Calculated properties

Q: What does r²SCAN give for an O atom (bonded to 2 Ga and 1 Zn; 3.94 Å from the defect) at interstitial H (charge -1; as H on metal; nearest metals Ga at 1.6 Å, Ga at 3.3 Å, Ga at 3.4 Å, Ga at 3.5 Å and Ga at 3.5 Å) in amorphous Ga-Zn oxide (Ga:Zn = 2:1) (remark: such values missed their lab check; a learned potential made the glass; usually not the lowest form at this charge)?
A: The ¹⁷O quadrupole coupling C_Q (eQV_zz/h) is 5.74 MHz and the electric field gradient asymmetry parameter is 0.78.

Q: What does LAK on r2SCAN geometries give for an O atom (neighbours Ga at 1.90 Å (which has 4 O), Zn at 1.99 Å (5 O), Ga at 2.00 Å (3 O); 2.53 Å from the defect) at an O vacancy (charge 0; the missing O was bonded to 3 Ga; nearest metals Ga at 2.2 Å, Ga at 2.3 Å, Ga at 2.3 Å, Zn at 2.8 Å and Ga at 3.1 Å) in amorphous InGaZnO_x (In/Ga/Zn molar ratio 1/4/1) (remark: such values missed their lab check; a learned potential made the glass; includes a lasting rearrangement of the glass)?
A: The ¹⁷O quadrupole coupling C_Q (eQV_zz/h) is -5.71 MHz and the electric field gradient asymmetry parameter is 0.65.

Task: estimate the LAK on r2SCAN geometries result for an O atom (bonded to 3 In and 1 Ga at 2.00 to 2.19 Å) in amorphous In-Ga oxide (In:Ga = 1:1) (defect-free, quenched sample 5) (remark: such values missed their lab check; a learned potential made the glass).
Answer: ¹⁷O quadrupole coupling C_Q (eQV_zz/h) 2.17 MHz

Task: estimate the LAK on r2SCAN geometries result for an O atom (bonded to 4 Zn; 2.90 Å from the defect) at interstitial H (charge -1; as H on metal; nearest metals Zn at 1.7 Å, Ga at 1.8 Å, Zn at 2.2 Å, Zn at 3.0 Å and Zn at 3.1 Å) in amorphous Ga-Zn-O with Ga:Zn = 1:5 (remark: such values missed their lab check; a learned potential made the glass; usually not the lowest form at this charge).
Answer: ¹⁷O quadrupole coupling C_Q (eQV_zz/h) 1.17 MHz

Task: estimate the LAK on r2SCAN geometries result for an O atom (bonded to 3 In and 1 Zn at 1.93 to 2.29 Å) in amorphous InGaZnO_x (In/Ga/Zn molar ratio 4/1/1) (sample 6, generated by quenching, no defect introduced) (remark: such values missed their lab check; a learned potential made the glass).
Answer: ¹⁷O quadrupole coupling C_Q (eQV_zz/h) -2.02 MHz

Task: estimate the HSE06 on r2SCAN geometries result for an O atom (bonded to 2 Ga and 1 Zn; 2.34 Å from the defect) at an O vacancy (charge 0; the missing O was bonded to 1 Ga and 3 Zn; nearest metals Zn at 1.4 Å, Zn at 1.8 Å, Zn at 2.1 Å, Ga at 2.2 Å and Ga at 3.5 Å) in amorphous Ga-Zn-O with Ga:Zn = 1:1 (remark: such values missed their lab check; a learned potential made the glass).
Answer: ¹⁷O quadrupole coupling C_Q (eQV_zz/h) 4.98 MHz

Task: estimate the HSE06 on r2SCAN geometries result for an O atom (bonded to 4 In; 3.67 Å from the defect) at interstitial H (charge -1; as a hydroxyl; nearest metals Ga at 2.3 Å, Zn at 2.6 Å, In at 2.7 Å, Ga at 2.7 Å and Ga at 3.0 Å) in amorphous In-Ga-Zn oxide (In:Ga:Zn = 3:2:1) (remark: such values missed their lab check; a learned potential made the glass; it may ionize in a larger cell; metals trap two of the electrons, and in HSE06 such forms are almost never as stable as charge +1).
Answer: ¹⁷O quadrupole coupling C_Q (eQV_zz/h) 3.47 MHz

Task: estimate the r²SCAN result for an O atom (bonded to 3 In; 3.49 Å from the defect) at two interstitial H from a split H2 (charge 0; as one H on metal and a hydroxyl; the metals nearest to either H are In at 1.9 Å, In at 2.1 Å, In at 2.6 Å, In at 2.6 Å and In at 3.1 Å) in amorphous In2O3 (remark: such values missed their lab check; a learned potential made the glass; includes a lasting rearrangement of the glass).
Answer: ¹⁷O quadrupole coupling C_Q (eQV_zz/h) 1.76 MHz and electric field gradient asymmetry parameter 0.78

Q: What does HSE06 on r2SCAN geometries give for an O atom (bonded to 3 Ga; 3.14 Å from the defect) at an O vacancy with two H 4.0 and 5.8 Å away (charge +2; as one H on metal and a hydroxyl; the missing O was bonded to 3 Ga; the metals nearest to the vacant site are Ga at 2.1 Å, Ga at 2.2 Å, Ga at 2.6 Å, Ga at 2.8 Å and Ga at 3.0 Å) in amorphous In-Ga oxide (In:Ga = 1:5) (remark: such values missed their lab check; a learned potential made the glass; includes a lasting rearrangement of the glass)?
A: The ¹⁷O quadrupole coupling C_Q (eQV_zz/h) is 5.16 MHz.

Q: What does r2SCAN with semicore states give for an O atom (bonded to 4 In at 2.14 to 2.29 Å) in amorphous In-Zn-O with In:Zn = 5:1 (sample 4, generated by quenching, no defect introduced) (remark: such values missed their lab check; a learned potential made the glass)?
A: The ¹⁷O quadrupole coupling C_Q (eQV_zz/h) is 1.78 MHz.

Task: estimate the HSE06 on r2SCAN geometries result for an O atom (bonded to 2 In and 1 Zn; 1.93 Å from the defect) at interstitial H (charge +1; as a hydroxyl; nearest metals Ga at 2.4 Å, Zn at 2.4 Å, Zn at 2.7 Å, In at 3.0 Å and In at 3.2 Å) in amorphous InGaZnO_x (In/Ga/Zn molar ratio 3/1/1) (remark: such values missed their lab check; a learned potential made the glass).
Answer: ¹⁷O quadrupole coupling C_Q (eQV_zz/h) 4.55 MHz

Q: What does HSE06 on r2SCAN geometries give for an O atom (bonded to 3 In and 1 Zn; to 3 In without the defect; 2.98 Å from the defect) at an O vacancy (charge +2; the missing O was bonded to 3 In and 1 Zn; nearest metals Zn at 2.1 Å, In at 2.2 Å, In at 2.4 Å, In at 2.6 Å and In at 3.5 Å) in amorphous InGaZnO_x (In/Ga/Zn molar ratio 2/1/3) (remark: such values missed their lab check; a learned potential made the glass; includes a lasting rearrangement of the glass)?
A: The ¹⁷O quadrupole coupling C_Q (eQV_zz/h) is 6.71 MHz.